crystal; symmetry; system; theory; remark; energy of formation [eV per atom]; experimental value
LiIO3; P63; -; GGA-PBEsol; doubtful; -1.12; formation enthalpy -120.31 kcal/mol (298 K)
cubic Al₄AsP₃; No. 215; -; DFT-LDA; -; -0.56; -
Hf3MoN4; P-6m2; -; PBE+SOC; doubtful: it includes the strain energy of another functional's geometry; -1.25; -
hexagonal Co₆WNb; No. 187; -; GGA-PBEsol; -; -0.19; -
trigonal WHfN; No. 156; -; GGA-PBE; -; -0.67; -
trigonal ZnHg₂S₃; No. 156; -; DFT-LDA; -; -0.46; -
pyrite-type RuS2; Pa-3; -; GGA-PBEsol; -; -0.71; formation enthalpy -48.1 kcal/mol (298 K)
trigonal Al₂Ti₃HfC₂; No. 156; -; PET-OMat-S (machine-learned potential); -; -0.71; -
TaTiAl2; P4/mmm; 2 + 2 superlattice; PET-OMat-S (machine-learned potential); -; -0.32; -
trigonal AlCu₂Ru; No. 164; -; r2SCAN meta-GGA; -; 0.09; -
tetragonal Ti₂ZrHfN₄; No. 123; -; MACE-MPA-0 (machine-learned potential); -; -1.73; -
TaTiAl6; Cmmm; -; PET-OMAD-S (machine-learned potential); -; -0.37; -
cadmoselite (CdSe); -; -; GGA-PBE; -; -0.63; formation enthalpy -143.1 kJ/mol (α, 298.15 K, selected value from second and third law evaluations, vapour pressure and EMF)
tetragonal GaSc₂C₂; No. 139; -; r2SCAN+rVV10; -; -0.55; -
tetragonal AlGa₂InAs₄; No. 121; -; GGA-PBEsol; -; -0.30; -
trigonal AlCu₂Pt; No. 164; -; GGA-PBEsol; -; -0.15; -